DFT results

## hexagonal ZrMo2C (No. 194)
DFT (r2SCAN) results
enthalpy of formation: -0.1 eV per atom

## orthorhombic Hf4N (No. 65)
DFT-LDA results
DOS near EF (about ±0.2 eV): 0.522 states/eV per atom

## rhombohedral ordered InP0.125As0.875 (No. 160)
r2SCAN+D3(BJ)-ATM results
remark: doubtful: it includes the strain energy of another functional's geometry
enthalpy of formation: -0.4 eV per atom

## cubic CaZnGe (No. 216), at the lattice parameters of CaZnSn
HSE12 results
DOS near EF (about ±0.2 eV): 0.039 states/eV per atom